Calculated properties

Q: What does r²SCAN give for a vanadium dopant on a gallium site in wurtzite gallium(III) phosphide in P6$_3$mc (1 in 18)?
A: The total magnetic moment per cell is 2 Bohr magnetons and the largest single-site spin moment (m$_{max}$) is 1.776 Bohr magnetons.

Task: estimate the HSE12s result for a neutral Eu interstitial in EuPO4 in P21/c (24-atom cell).
Answer: total magnetic moment per cell 33 Bohr magnetons and largest single-site spin moment (m$_{max}$) 6.818 Bohr magnetons

Q: What does PBEsol+SOC give for Rb substituting for Ba in BaGd2PdO5 in P4/mbm (1 in 4) (remark: doubtful)?
A: The total magnetic moment per cell is 54.73 Bohr magnetons, the largest single-site spin moment (m$_{max}$) is 6.726 Bohr magnetons and the largest magnitude of the atomic orbital moment μ$_L$ is 0.016 Bohr magnetons.

Task: estimate the BLYP result for a neutral O interstitial in LiLa2RuO6 in P21/c (40-atom cell) (remark: not the ground state).
Answer: total magnetic moment per cell 12 Bohr magnetons and largest single-site spin moment (m$_{max}$) 1.779 Bohr magnetons

Q: What does r²SCAN give for Ba substituting for Gd (site 2 of 3) in monoclinic Gd2O3 in C2/m (1 in 12)?
A: The total magnetic moment per cell is 76 Bohr magnetons and the largest single-site spin moment (m$_{max}$) is 6.917 Bohr magnetons.

Q: What does GGA-PBEsol give for In substituting for Zn in Cs2MnZnF6 in Fm-3m (1 in 4)?
A: The total magnetic moment per cell is 19 Bohr magnetons and the largest single-site spin moment (m$_{max}$) is 4.380 Bohr magnetons.

Task: estimate the r2SCAN+rVV10 result for a Fe$_{\mathrm{Sn}}$ center (site 2 of 4) in HfSn$_4$S$_2$Se$_8$ in P3m1 (1 in 12).
Answer: total magnetic moment per cell 2 Bohr magnetons and largest single-site spin moment (m$_{max}$) 2.355 Bohr magnetons

Q: What does r²SCAN give for a neutral Cd vacancy in a sheet of VCdI4 (36-atom cell)?
A: The total magnetic moment per cell is 16 Bohr magnetons and the largest single-site spin moment (m$_{max}$) is 2.751 Bohr magnetons.

Q: What does DFT-LDA give for a neutral H$_{\mathrm{i}}$ center in α-PbO2-type manganese difluoride (24-atom cell)?
A: The total magnetic moment per cell is 1 Bohr magnetons and the largest single-site spin moment (m$_{max}$) is 4.826 Bohr magnetons.

Q: What does MS0 give for an Al$_{\mathrm{Ge}}$ center in Cr$_4$InGeC$_2$ in P$\bar{6}$m2 (1 in 4) (remark: doubtful: the cells may be in different spin or electronic states, so their differences needn't come from the stated change)?
A: The total magnetic moment per cell is 20.74 Bohr magnetons.

Task: estimate the GGA-PBEsol result for a neutral H$_{\mathrm{i}}$ center in BaO$_8$Cl$_2$ in Fddd (44-atom cell).
Answer: total magnetic moment per cell 1 Bohr magnetons and largest single-site spin moment (m$_{max}$) 0.219 Bohr magnetons

Q: What does GAM give for a neutral Ni vacancy (site 2 of 2) in ScNi2AsO6 in R3 (40-atom cell)?
A: The total magnetic moment per cell is 0.000 Bohr magnetons and the largest single-site spin moment (m$_{max}$) is 1.421 Bohr magnetons.

Q: What does GGA-PBEsol give for a Se$_{\mathrm{Cl}}$ center in elpasolite Cs$_2$NaUCl$_6$ (16.7% Se)?
A: The total magnetic moment per cell is 2 Bohr magnetons and the largest single-site spin moment (m$_{max}$) is 1.881 Bohr magnetons.

Q: What does GGA-PBEsol give for a Hf$_{\mathrm{Y}}$ center in YCuO$_3$ in Pnma (1 in 8) (remark: doubtful: the moment doesn't fit the electron count, so bands are partly filled on this k-mesh)?
A: The total magnetic moment per cell is 0.625 Bohr magnetons and the largest single-site spin moment (m$_{max}$) is 0.048 Bohr magnetons.

Q: What does DFT-LDA give for a Ca$_{\mathrm{Mo}}$ center in barium molybdate(VI) in C2/c (1 in 4)?
A: The total magnetic moment per cell is 4 Bohr magnetons and the largest single-site spin moment (m$_{max}$) is 0.915 Bohr magnetons.

Q: What does r2SCAN+D3(BJ) give for TiIn$_7$As$_5$Sb$_3$ in Cm (close pair)?
A: The total magnetic moment per cell is 1.926 Bohr magnetons and the largest single-site spin moment (m$_{max}$) is 0.847 Bohr magnetons.

Task: estimate the r²SCAN result for a Hg$_{\mathrm{Ga}}$ center in D03 Fe$_3$Ga in Fm$\bar{3}$m (12.5% Hg).
Answer: total magnetic moment per cell 62.3 Bohr magnetons and largest single-site spin moment (m$_{max}$) 2.770 Bohr magnetons

Task: estimate the PBEsol+U result for a neutral Va$_{\mathrm{P}}$ center in CrPO$_5$ in Cc (28-atom cell).
Answer: total magnetic moment per cell 0.999 Bohr magnetons and largest single-site spin moment (m$_{max}$) 0.320 Bohr magnetons

Q: What does r²SCAN give for an Y$_{\mathrm{Sr}}$ center in SrGd$_2$O$_4$ in Fd$\bar{3}$m (1 in 4) (remark: doubtful)?
A: The total magnetic moment per cell is 56.89 Bohr magnetons and the largest single-site spin moment (m$_{max}$) is 6.789 Bohr magnetons.

Q: What does HSE06+D3(BJ) give for a P$_{\mathrm{S}}$ center (site 2 of 4) in In$_3$Ga$_5$Se$_4$S$_4$ in P1 (1 in 8) (remark: doubtful)?
A: The total magnetic moment per cell is 0.500 Bohr magnetons and the largest single-site spin moment (m$_{max}$) is 0.159 Bohr magnetons.

Task: estimate the r2SCAN+rVV10 result for an In$_{\mathrm{Ir}}$ center in IrCo$_5$Ni in I4mm (1 in 5) (remark: doubtful).
Answer: total magnetic moment per cell 52.57 Bohr magnetons

Q: What does r²SCAN give for a neutral O$_{\mathrm{i}}$ center in Sc$_3$Al$_3$WO$_{12}$ in R3 (38-atom cell)?
A: The total magnetic moment per cell is 2 Bohr magnetons.

Q: What does r2SCAN+D3(BJ) give for S substituting for Br in Rb2PtBr2I4 in I4/mmm (1 in 8)?
A: The total magnetic moment per cell is 1 Bohr magnetons and the largest single-site spin moment (m$_{max}$) is 0.544 Bohr magnetons.

Task: estimate the r2SCAN+rVV10 result for Co substituting for Al (site 2 of 2) in Sc3In3Al2N8 in P3m1 (1 in 4).
Answer: total magnetic moment per cell 4 Bohr magnetons and largest single-site spin moment (m$_{max}$) 2.689 Bohr magnetons

Task: estimate the GGA-PBEsol result for a neutral Va$_{\mathrm{Ge}}$ center (site 2 of 2) in Ge$_4$HfSnO$_8$ in P2/m (42-atom cell) (remark: doubtful: the moment doesn't fit the electron count, so bands are partly filled on this k-mesh).
Answer: total magnetic moment per cell 1 Bohr magnetons and largest single-site spin moment (m$_{max}$) 0.071 Bohr magnetons

Task: estimate the GGA-PBEsol result for a neutral Va$_{\mathrm{Hf}}$ center in La$_2$HfZrO$_7$ in Imma (44-atom cell).
Answer: total magnetic moment per cell 4 Bohr magnetons and largest single-site spin moment (m$_{max}$) 0.487 Bohr magnetons

Q: What does GGA-PBEsol give for a P$_{\mathrm{S}}$ center in a sheet of ordered InTe$_{0.5}$S$_{0.5}$ (1 in 9)?
A: The total magnetic moment per cell is 0.982 Bohr magnetons and the largest single-site spin moment (m$_{max}$) is 0.223 Bohr magnetons.

Task: estimate the GGA-PBEsol result for a Sc$_{\mathrm{Ag}}$ center in chalcopyrite AIS (1 in 8) (remark: doubtful).
Answer: total magnetic moment per cell 0.224 Bohr magnetons and largest single-site spin moment (m$_{max}$) 0.064 Bohr magnetons

Task: estimate the DFT-LDA result for a Re$_{\mathrm{Ta}}$ center in double perovskite strontium aluminum tantalate in Fm$\bar{3}$m (1 in 4).
Answer: total magnetic moment per cell 2 Bohr magnetons and largest single-site spin moment (m$_{max}$) 1.236 Bohr magnetons

Q: What does r2SCAN+rVV10 give for a neutral Va$_{\mathrm{Cs}}$ center (site 1 of 2) in ordered Cs$_{0.75}$K$_{0.25}$Cl in Cmmm (32-atom cell)?
A: The total magnetic moment per cell is 1 Bohr magnetons and the largest single-site spin moment (m$_{max}$) is 0.102 Bohr magnetons.

Q: What does BEEF-vdW give for Fe substituting for Bi (7-fold site) in BiNbO4 in P-1 (1 in 4)?
A: The total magnetic moment per cell is 5 Bohr magnetons and the largest single-site spin moment (m$_{max}$) is 3.921 Bohr magnetons.

Q: What does HISS give for a neutral F interstitial in CaLa2CoO6 in R-3 (30-atom cell)?
A: The total magnetic moment per cell is 2 Bohr magnetons and the largest single-site spin moment (m$_{max}$) is 1.060 Bohr magnetons.